Simulation summary

formula  symmetry  theory  formation energy from the elements [eV atom⁻¹]
TaNbAs2  Pm  PET-OMAD-S (machine-learned potential)  0.0